Calculated properties

compound  symmetry  system  functional  remark  Fermi-contact hyperfine coupling a for silicon-29 [MHz]  ²⁹Si anisotropic HFCC A_aniso (A∥ = A_iso + 2A_aniso) [MHz]
diamond cubic Si  Fd-3m  Te on Si's site next to a vacancy of Si, charge -1, spin 1/2, about Cs symmetry, nucleus: Si with 4 Si at 2.36 to 2.41 Å, 2.41 Å from the atom with the most spin, mean of 2 alike  HSE06 hybrid DFT  the isotropic part lacks core polarization  -41.9  -5.65